DFT results

crystal, symmetry, case, method, remark, result
ordered CdSe0.5Te0.5, P4/nmm, -, MACE-MPA-0 (machine-learned potential), doubtful: it includes the strain energy of another functional's geometry, enthalpy of formation -0.38 eV atom⁻¹
Mg4SiGe3P2As6, P1, -1.5% [001] uniaxial strain, r²SCAN, -, average volume per atom 23.5 Å^3/atom
CuCoAgW, F-43m, -, HSE06, doubtful, D(E) averaged from about 0.2 eV below to about 0.2 eV above EF 0.403 states/eV per atom; maximum local spin moment 2.002 μB
SnIr6Hf, Amm2, -, GGA-PBEsol, -, average volume per atom 15.2 Å^3/atom